1. MnFe<sub>2</sub>Co<sub>9</sub> [#123]: PBEsol magnetic moment per atom 1.8 μB per atom
2. BiFe₂O₆Ti [R3, no. 146], at 12 GPa: HSE06 magnetic moment per atom 0.1 μB per atom
3. BaMnSTe [#25]: PBEsol magnetic moment per atom 1.2 μB per atom
4. Li<sub>4</sub>CoO<sub>3</sub> [#9]: PBE+U magnetic moment per atom 0.4 μB per atom
5. B2 CoFe: r²SCAN+rVV10 magnetic moment per atom 2.4 μB per atom; vs experiment: saturation moment per atom = 2.4 μB (nearly complete atomic order)
6. PFeO<sub>3</sub> [#99], at p = 5 GPa: PBEsol magnetic moment per atom 0.9 μB per atom
7. half-Heusler HoAuSn, biaxial ε<sub>∥</sub> = +3%, (001) plane: WC magnetic moment per atom 1.2 μB per atom
8. BiMn<sub>2</sub>ScO<sub>6</sub> [#146], biaxial ε<sub>∥</sub> = -0.8%, (0001) plane: LDA+U magnetic moment per atom 0.8 μB per atom
9. bcc nickel: LDA magnetic moment per atom 0.4 μB per atom; vs experiment: Ni (bcc, Im-3m): saturation moment per atom = 0.52 μB (film, grown on GaAs(100), thickness up to 3.5 nm)
10. juangodoyite (Na2CuC2O6) [P21/c]: PBE+U+D3(BJ) magnetic moment per atom 0.1 μB per atom
11. RhCo<sub>4</sub> [#166], uniaxial [0001] strain of +1.5%, laterally clamped: PBEsol magnetic moment per atom 1.4 μB per atom
12. Fe3AlH [Pm-3m], -2.4% uniaxial strain along [110]: PBEsol magnetic moment per atom 1.2 μB per atom
13. LaMn<sub>2</sub>SbBi [#156]: PBE magnetic moment per atom 0.0 μB per atom
14. CdMnS<sub>2</sub> [#8]: PBEsol magnetic moment per atom 0.0 μB per atom
15. Co<sub>3</sub>NiFe<sub>8</sub> [#221]: PBEsol magnetic moment per atom 2.2 μB per atom
16. Ni3Pt [P-6m2]: SCAN magnetic moment per atom 0.7 μB per atom; vs experiment: Ni0.75Pt0.25 (alloy): saturation moment per atom = 0.44 μB
17. magnesium chromite [#227], cell parameters taken from MgTi<sub>2</sub>O<sub>4</sub>: PBE+U magnetic moment per atom 0.9 μB per atom
18. Zr2Fe3Al [P63/mmc]: PBE magnetic moment per atom 0.6 μB per atom
19. MoCr22C6 [Fm-3m]: PBE magnetic moment per atom 0.0 μB per atom
20. CaMn<sub>2</sub>As<sub>2</sub> [#164]: PBE magnetic moment per atom 0.0 μB per atom
21. Mn<sub>3</sub>Ag<sub>2</sub>Cu<sub>5</sub> [#123]: rSCAN magnetic moment per atom 1.2 μB per atom
22. CN₅V₇W [Amm2, no. 38], on the lattice of Nb7WCN5: PBE magnetic moment per atom 0.0 μB per atom
23. Mn<sub>3</sub>FePd<sub>3</sub>Ni [#44], +1.5% uniaxial strain parallel to [100]: AM05 (remark: not the ground state) magnetic moment per atom 2.0 μB per atom
24. Fe<sub>3</sub>Co<sub>2</sub>Pt [#10], biaxial ε<sub>∥</sub> = +1.5%, (001) plane: PBE magnetic moment per atom 2.0 μB per atom
25. CoNi [#221]: LDA magnetic moment per atom 1.1 μB per atom; vs experiment: CoNi (Fm-3m): saturation moment per atom = 1.2 μB (extrapolated to 0 K and infinite field, magnetic induction)
26. RbCrGeO<sub>4</sub> [#173]: r²SCAN magnetic moment per atom 0.0 μB per atom
27. titanium tribromide [#148]: vdW-DF2 magnetic moment per atom 0.2 μB per atom
28. Ag<sub>3</sub>Mn<sub>2</sub>FeO<sub>6</sub> [#164]: PBE+U magnetic moment per atom 0.0 μB per atom
29. TiCrO<sub>4</sub> [#31], [010]–[001] shear strain: +2.25%: PBE magnetic moment per atom 0.3 μB per atom
30. CrVO4-type PVO<sub>4</sub> [#63], -2.4% uniaxial strain parallel to [100]: PBEsol (remark: not the ground state) magnetic moment per atom 0.3 μB per atom
31. MoFeB<sub>2</sub> [#26]: WC magnetic moment per atom 0.4 μB per atom
32. O₆RuSnSr₂ [C2/m, no. 12], +1.5% shear strain between [010] and [001]: LDA magnetic moment per atom 0.2 μB per atom